Calculated properties

* the intermediate in the aqueous oxidation of the Si-Ge bond of Si(OH)3-Ge(SiH3)3 (a cluster model of SiGe) by peracetic acid, 3 further explicit waters, etchant at 1 mol/L, multistep oxidation; at this point: adduct: ωB97M-V/SMD//B3LYP-D4 Si-Ge Wiberg bond order (bond to the leaving group) 0.77, intrinsic atomic orbital charge on the central Si 1.58 e, intrinsic atomic orbital charge on the leaving Ge -0.36 e
* first transition state in the aqueous oxidation of the Si-Ge bond of SiH2(GeH3)-GeH3 (a cluster model of SiGe) by HO2⁻, 4 further explicit waters, etchant at 1 mol/L, multistep oxidation; at this point: Si-O forms: ωB97M-V/SMD//B3LYP-D4 Si-Ge Wiberg bond order (bond to the leaving group) 0.98, intrinsic atomic orbital charge on the central Si 0.36 e, intrinsic atomic orbital charge on the leaving Ge 0.22 e, Si-O Wiberg bond order (forming bond) 0.16
* transition state 2 of the SiH(GeH3)(OH)-GeH3 + NH2O⁻ reaction in aqueous solution (Si–Ge scission, cluster model of SiGe), 3 further explicit waters, etchant at 1 mol/L, associative path; at this point: Si-Ge breaks: ωB97M-V/SMD//B3LYP-D4 Si-Ge Wiberg bond order (bond to the leaving group) 0.28, intrinsic atomic orbital charge on the central Si 1.15 e, intrinsic atomic orbital charge on the leaving Ge -0.31 e